Computed values

Task: estimate the DFT-PBEsol result for Sr3HfTiO7 [I4mm] (-2.4% uniaxial strain along [100]).
Answer: volume 13 Å³ per atom

Task: estimate the GFN1-xTB (tight binding) result for ordered Si0.1Ge0.9 [R3m].
Answer: volume 24 Å³ per atom